With r2SCAN meta-GGA, we obtain for WRe2Fe2CoP3 [Pnma] a shear modulus of 155 GPa and an E-modulus of 398 GPa.
Calculations on Pt2AlSi [Pmn21] with r2SCAN meta-GGA yield a shear modulus of 72 GPa and an E-modulus of 190 GPa.
Calculations on TiAs2 [I4/mcm] with r2SCAN meta-GGA yield a shear modulus of 47 GPa and an E-modulus of 125 GPa.
With r2SCAN meta-GGA, we obtain for Sr4AgO6 [P-1] a shear modulus of 40 GPa and an E-modulus of 103 GPa.
With r2SCAN meta-GGA, we obtain for CaTa2O4 [Cmcm] a shear modulus of 66 GPa and an E-modulus of 176 GPa.
Calculations on Ni16GaSi31 [R3m] with r2SCAN meta-GGA yield a shear modulus of 48 GPa and an E-modulus of 130 GPa.
With r2SCAN meta-GGA, we obtain for Sc2SbSe [Pbam] a shear modulus of 48 GPa and an E-modulus of 120 GPa.
With r2SCAN meta-GGA, we obtain for CsRhPtGe2 [I-4m2] a shear modulus of 25.4 GPa and an E-modulus of 64 GPa.